Computed values

Compound & System & Functional & Remark & Result \\
\hline
Ir(111), with a quarter layer of O in fcc hollows (2×2) & surface O atom (bonded to Ir, and to Hf of the adsorbate; 0.8 Å above the adsorbate-free surface's top heavy atom) beside intact adsorbed HfI4, coverage 0.98 per nm² & r2SCAN ΔSCF on r2SCAN+rVV10 geometries & its lab check passed, but had no case like this; partly dissociated, with a bond stretched by over 18%; at best metastable, as a reacted form is lower; a bond of the surface opens & O 1s XPS peak position on a Fermi-referenced binding-energy scale calibrated with one measured line 529.14 eV \\
amorphous HfO2 on amorphous InGa3Zn2O8 & mean line of the regular O atoms inside the amorphous HfO2 in a stack & PBEsol ΔSCF on HSE06 geometries & one small model of the interface; includes this model's interface dipole & O 1s core-level binding energy referenced to the a-InGa$_3$Zn$_2$O$_8$ VBM (calibrated against one experimental line) 528.40 eV \\
amorphous SiO$_2$ with 4.1 Si-CH$_3$ groups/nm² & surface O atom (bonded to 2 Si, and to Hf of the adsorbate; 1.5 Å below the adsorbate-free surface's top heavy atom; one of 2 alike) beside intact adsorbed HfBr4, at a coverage of 0.69/nm² & HSE06 ΔSCF on r2SCAN+rVV10 geometries & its lab check passed, but had no case like this; one small patch, and a learned potential made the glass & O 1s core-level binding energy (CLBE, from the surface's pre-adsorption vacuum level, aligned to one measured peak) 537.80 eV; ΔBE(O 1s) vs. the substrate peak 0.52 eV \\
a-HfO$_2$ functionalized with OH at 6.7 groups/nm² & surface O atom (bonded to 2 H and Hf; accepting an H bond from O, donating 2 H bonds to O; 1.5 Å below the adsorbate-free surface's top heavy atom) beside reacted hexafluoroacetylacetone (enol) (split into C5HF6O2 (on Hf) and H (on O)), at a coverage of 0.84/nm² & HSE06 ΔSCF on r2SCAN+rVV10 geometries & its lab check passed, but had no case like this; one small patch, and a learned potential made the glass; other products may be lower & O 1s core-level binding energy (CLBE, from the surface's pre-adsorption vacuum level, aligned to one measured peak) 537.70 eV; ΔBE(O 1s) vs. the substrate peak 3.35 eV \\
a-Al$_2$O$_3$ functionalized with OH at 7.2 groups/nm² & surface O atom (bonded to 3 Al; accepting an H bond from O; 2.9 Å below the adsorbate-free surface's top heavy atom) beside reacted PCl3 (split into Cl2P (on O) and HCl (with H from the slab, with no bond to the surface)), at a coverage of 0.90/nm² & PBEsol ΔSCF on r2SCAN+rVV10 geometries & its lab check passed, but had no case like this; one small patch, and a learned potential made the glass; the surface is metastable, as it has a lower form; other products may be lower & O 1s core-level binding energy (CLBE, from the surface's pre-adsorption vacuum level, aligned to one measured peak) 536.01 eV; ΔBE(O 1s) vs. the substrate peak -0.04 eV \\
pristine Ru(0001) & O atom (in O3Ru; bonded to Ru, and to 2 Ru of the surface) of the adsorbed product of the step RuO4 → RuO3* + O*, at a coverage of 0.99/nm² & PBEsol ΔSCF on r2SCAN+rVV10 geometries & its lab check passed, but had no case like this; the product may have lower forms & O 1s XPS peak position on a Fermi-referenced binding-energy scale calibrated with one measured line 530.21 eV \\
bare TiN(100) & O atom (bonded to C, and to Ti of the surface) of intact adsorbed acetic acid, coverage 0.86 per nm² & PBEsol ΔSCF on r2SCAN+rVV10 geometries & its lab check passed, but had no case like this & O 1s XPS peak position on a Fermi-referenced binding-energy scale calibrated with one measured line 532.65 eV \\
amorphous ZrO2 between TiN(001) electrodes & O atom (bonded to 4 Zr at 2.05 to 2.50 Å; 4.4 Å into the amorphous ZrO2 from the electrode's outer plane) in a stack & r2SCAN ΔSCF & atoms' shifts narrowly missed their lab check; one small model of the interface; the stack has a lower, rebuilt form; the oxide's binding energies are probably too high & Fermi-level-referenced O 1s binding energy (calibrated with one measured line) 530.51 eV \\
gaseous acetylacetone (enol) (Hacac) & O atom (bonded to C; accepting an H bond from O), gas phase, single molecule & PBEsol ΔSCF on r2SCAN+rVV10 geometries & - & O 1s BE (vs. E$_{vac}$, one-point calibration to experiment) 537.33 eV; E$_B$(O 1s) − E$_B$(O 1s of O bonded to 2 H in gas-phase H$_2$O) -2.57 eV \\
hydroxylated wurtzite ZnO(0001), with 5.6 bridging OH per nm² & surface O atom (bonded to 2 H and Zn; donating 2 H bonds to O; 0.6 Å above the adsorbate-free surface's top heavy atom) beside reacted EtOH (split into C2H5O (on Zn) and H (on O)), coverage 0.92 per nm² & r2SCAN ΔSCF on r2SCAN+rVV10 geometries & the slab has an unscreened polarization field; the slab's own field lowers the top's lines by roughly 0.2 eV against the substrate's; other products may be lower & O 1s core-level binding energy (CLBE, from the surface's pre-adsorption vacuum level, aligned to one measured peak) 535.46 eV; ΔBE(O 1s) vs. the substrate peak 2.18 eV; O 1s BE shift from the substrate line (initial-state part only) 0.55 eV \\
pristine am-InGaZnO$_4$ surface & surface O atom (bonded to Ga, and to Mo of the adsorbate; 0.3 Å above the adsorbate-free surface's top heavy atom) beside reacted MoO2Cl2 (split into ClMoO2 (on Ga and O) and Cl (on Zn)), at a coverage of 0.86/nm² & r2SCAN ΔSCF on r2SCAN+rVV10 geometries & its lab check passed, but had no case like this; one small patch, and a learned potential made the glass; other products may be lower; less sure, as electrons probably drifted into a level that the hole pulls down & O 1s core-level binding energy (CLBE, from the surface's pre-adsorption vacuum level, aligned to one measured peak) 537.95 eV; ΔBE(O 1s) vs. the substrate peak 1.91 eV; O 1s final-state shift vs. the substrate line 0.03 eV \\
clean (100) surface of MgO & surface O atom (bonded to 4 Mg, and to Zr of the adsorbate; 0.4 Å above the adsorbate-free surface's top heavy atom) beside intact adsorbed Zr(NEtMe)4, at a coverage of 0.71/nm² & PBEsol ΔSCF on r2SCAN+rVV10 geometries & its lab check passed, but had no case like this & O 1s core-level binding energy (CLBE, from the surface's pre-adsorption vacuum level, aligned to one measured peak) 534.10 eV; ΔBE(O 1s) vs. the substrate peak 0.06 eV \\
Ge(100)-(2×1) with one OH and one H coadsorbed on each dimer in a non-alternating arrangement along the row & surface O atom (bonded to Ge, and to Hf of the adsorbate; level with the adsorbate-free surface's top heavy atom) beside the adsorbed product of the step O-H* + Hf(NEtMe)4 → O-Hf(NEtMe)3* + HNEtMe, at a coverage of 0.78/nm² & HSE06 ΔSCF on r2SCAN+rVV10 geometries & its lab check passed, but had no case like this; the product may have lower forms & O 1s core-level binding energy (CLBE, from the surface's pre-adsorption vacuum level, aligned to one measured peak) 534.72 eV \\
half-monolayer (2×1) phase of O in triply coordinated sites on Mo(110) & O atom (bonded to 3 Mo of the surface) of reacted N2O (split into N2 (on Mo) and O (on Mo)), at a coverage of 0.89/nm² & PBEsol ΔSCF on r2SCAN+rVV10 geometries & other products may be lower & O 1s XPS peak position on a Fermi-referenced binding-energy scale calibrated with one measured line 530.34 eV \\
clean ($\bar{1}$11)-oriented monoclinic ZrO$_2$ surface & surface O atom (bonded to 2 Zr, and to Si of the adsorbate; 0.1 Å above the adsorbate-free surface's top heavy atom) beside reacted SiF4 (split into F3Si (on O and Zr) and F (on Zr)), at a coverage of 0.75/nm² & PBEsol ΔSCF on r2SCAN+rVV10 geometries & its lab check passed, but had no case like this; other products may be lower & O 1s core-level binding energy (CLBE, from the surface's pre-adsorption vacuum level, aligned to one measured peak) 537.07 eV; ΔBE(O 1s) vs. the substrate peak 1.74 eV \\
clean (100) surface of silicon with p(2×2) ordering of buckled dimers & O atom (bonded to H and C) of intact adsorbed CF3COOH, at a coverage of 0.85/nm² & PBEsol ΔSCF on r2SCAN+rVV10 geometries & at best metastable, as a reacted form is lower & O 1s core-level binding energy (CLBE, from the surface's pre-adsorption vacuum level, aligned to one measured peak) 538.00 eV \\
bare AlN(10-10) & O atom (bonded to C, and to Al of the surface; one of 2 alike) of intact adsorbed CO2, coverage 1.08 per nm² & r2SCAN ΔSCF on r2SCAN+rVV10 geometries & its lab check passed, but had no case like this & O 1s core-level binding energy (CLBE, from the surface's pre-adsorption vacuum level, aligned to one measured peak) 537.12 eV \\